First-principles data

15R-zinc sulfide
functional: Boltzmann equation in r²SCAN+rVV10
ratio of coherence conductivity κc to total lattice thermal conductivity κL at room temperature (BTE with the r2SCAN functional): 1.00 %
ratio of maximum to minimum directional lattice thermal conductivity at room temperature from the Boltzmann transport equation with the r2SCAN functional: 1.01
worst-direction phonon thermal conductivity kph at room temperature (Boltzmann transport, r2SCAN): 34.39 W/m·K
⟨Γ/ω⟩ (phonon BTE, r2SCAN, 300 K): 1.60 %
isotropically averaged lattice contribution to the thermal conductivity at room temperature (vdW-corrected r2SCAN): 34.7 W/m·K
observed: ZnS (zincblende, F-43m): thermal conductivity = 26.4 W/(m K) (273 K, natural mineral)

monoclinic BaCe(PO4)2 (barium cerium(IV) phosphate) (C2/m, No. 12)
functional: r²SCAN
theoretical density: 4.12 g/cc
ΔE vs. competing phases: 48 meV atom⁻¹
atomization energy per atom: 5.99 eV/atom